When Mg substituting for Cr in a sheet of CrCl3 (1 in 8) is calculated with revPBE, the WF is 6.8 eV.
When a substitutional vanadium dopant in Nb (space group No. 229) (1 in 32) is calculated with r2SCAN, the near-Fermi-level density of states (DOS, window half-width ≈ 0.4 eV) is 1.392 states/eV per atom.